β-Si3N4 [P63/m], Hf on Si's site next to Mg on Si's site, charge -2, atom: Mg with 4 N at 1.92 to 1.98 Å, part of the defect by PBEsol ΔSCF on r²SCAN geometries (remark: such values missed their lab check, which had only other elements; the frozen core may make Mg's shifts 10 to 20% too large) => Mg 2p XPS chemical shift vs. Mg on the Si site (q = -2) 0.14 eV
aqueous oxidation of the Si-H bond of SiH-H on an edge of a ten-atom cage cut from silicon and capped with H, as on a (100) face (a cluster model of silicon) by peracetic acid, alternative to the lowest reaction path found, via single-step oxidation, 3 extra explicit waters, c(etchant) = 1 mol/L by r²SCAN-D4/SMD//B3LYP-D4 (remark: this method missed its lab check) => Gibbs free energy of activation ΔG‡ at 25 °C for the greatest climb from the reactants or any previously reached minimum 85.3 kJ mol⁻¹
wurtzite AlN [P63mc], Zr on Al's site next to Zr on Al's site, charge -1, spin 1/2, about Cs symmetry, nucleus: Zr with 5 N at 2.10 to 2.79 Å, part of the defect, 2.79 Å from the atom with the most spin by DD-PBE0 on HSE06 geometries => Voronoi spin population of the atom 0.181 electrons
4H-SiC [P63mc], Mg on Si's site next to Ti on Si's site, 4H polytype, charge 0, C1 symmetry, local vibrational mode: the 2nd highest of 4, mostly of atoms other than the defect's Mg, in a phonon gap by r²SCAN (remark: the ground state's spin is unsure) => squared amplitude of the normalised mass-weighted eigenvector on a C atom 2.12 Å from the defect Mg, larger of 2 such values 0.49, squared amplitude of the normalised mass-weighted eigenvector on a C atom 2.12 Å from the defect Mg, smaller of 2 such values 0.09, fraction of the mode's kinetic energy on a nearby Si atom (larger contribution of 2 such atoms) 0.07, fractional contribution of a nearby silicon atom to the kinetic energy of the mode (lesser of 2 such contributions) 0.06, kinetic energy distribution (KED) fraction for the Mg atom in the defect 0.02